* unsupported 8-cation-layer ZrO2 (001) slab cleaved from the monoclinic P21/c phase, lattice relaxed parallel to the surface, original as-cut areas, both faces bare: r²SCAN+rVV10 (remark: not checked against measurements; the k-mesh can miss a band edge) mean electron affinity χ of the two faces, referenced to the bulk conduction band minimum 3.67 eV
* self-supporting (001)-cut sheet of tetragonal anatase (I41/amd) TiO2 made up of 6 layers of cations, 2×2 supercell, 3 H2O adsorbed on each surface per 57 Å² cell: r²SCAN+rVV10 (remark: not checked against measurements; sensitive to the arrangement of H; the k-mesh can miss a band edge) mean electron affinity χ of the two faces, referenced to the bulk conduction band minimum 4.58 eV